Computed values

| formula | symmetry | functional | result |
|---|---|---|---|
| MoO2F2 | Pmc21 | r²SCAN+rVV10 | V/N 20 Å^3/atom |
| Pd₃Mg₂La₃ | No. 193 | r²SCAN | plasma energy 2.47 eV; v_F,rms 2.78 ×10⁵ m/s; product of electrical resistivity ρ and carrier mean free path λ 24.5 ×10⁻¹⁶ Ω m²; min. plasma freq. 2.46 eV; largest principal value of ω_p 2.49 eV; figure of merit ρλ along the optimal transport axis 23.9 ×10⁻¹⁶ Ω m² |
| IrLa₂CaO₆ | No. 14 | HSE | maximum absolute local magnetic moment on Ir (atomic-sphere integration) 0.53 μB |
| NiCaF₄ | No. 15 | r²SCAN+U | hydrostatic pressure coefficient of the energy gap 8.8 meV/GPa; calculated ∂E_g/∂(ln V) -0.82 eV; calculated volume deformation potential of the minimum direct band gap -0.87 eV; volume dependence of the magnetic moment, ∂ln m/∂ln V 0.01; bulk modulus of elasticity 92.9 GPa |
| technetium(III) bromide (TcBr₃) | No. 193 | r²SCAN+rVV10 | ΔH_f -0.5 eV/atom |
| IrRhSrGe₂ | No. 119 | r²SCAN | electronic density of states N(E_F) with SO coupling 0.24 per eV per atom |
| MnY₃K₃S₈ | No. 166 | r²SCAN+rVV10 | electron DOS mass m_de 1.3 m0; N_c at 300 K 3.9e+19 cm^-3; E(next same-spin CB) − E(lowest CB) 0.23 eV; m_h* 1.0 m0; density-of-states mass m_d* for holes 2.1 m0; valence-band effective DOS at 300 K 7.9e+19 cm^-3 |
| MoCaF₆ | No. 148 | r²SCAN+U | electron DOS mass m_de 6.7 m0; N_c at 300 K 4.3e+20 cm^-3; E(next same-spin CB) − E(lowest CB) 3.31 eV; energy offset to the CBM of the other spin channel 1.13 eV; m_h* 20 m0; density-of-states mass m_d* for holes 18 m0 |
| Cd(CH4N2S)2(SCN)2·2H2O | P-1 | r²SCAN+rVV10 | avg. Bader charge (Cd) 1.15 e; avg. Bader charge (C) 0.81 e; avg. Bader charge (O) -1.23 e; avg. Bader charge (N) -1.35 e; avg. Bader charge (H) 0.52 e; avg. Bader charge (S) -0.03 e |
| Ba2BiAlO6 | R-3m | r²SCAN shifted to the HSE06 gap | RI at 589 nm (polarization ⊥ c) 2.10; index of refraction along c at a wavelength of 589 nm 2.11 |
| GaCu₂SrF₈ | No. 2 | r²SCAN | ΔH_f -2.6 eV/atom |
| CoTa3S6 | P6322 | r²SCAN | main component V_zz of the EFG tensor at Co 4.66 ×10²¹ V/m²; Co quadrupolar asymmetry parameter η_Q 0.05; magnitude of C_Q(Co) 47.3 MHz; highest Co NQR frequency 10.1 MHz; main component V_zz of the EFG tensor at S 3.23 ×10²¹ V/m²; S quadrupolar asymmetry parameter η_Q 0.44 |
| Pd₃Mg₃Sc | No. 160 | r²SCAN | magnitude of C_Q(Mg) 9.37 MHz; highest Mg NQR frequency 2.80 MHz; main component V_zz of the EFG tensor at Pd 12.5 ×10²¹ V/m²; Pd quadrupolar asymmetry parameter η_Q 0.19; magnitude of C_Q(Pd) 200 MHz; highest Pd NQR frequency 59.6 MHz |
| ordered KBa₀.₅Ca₀.₅Sb | No. 26 | r²SCAN+rVV10 | electron effective mass 0.39 m0 |
| ordered Cu₃Ga₀.₂₅Al₀.₇₅ | No. 123 | r²SCAN | L* value 77; color coordinate a* 16; b* value 1; chroma (C*_ab) 16 |
| Mn₃Zn₂O₈ | No. 31 | r²SCAN+U | magnetization 0.80 T |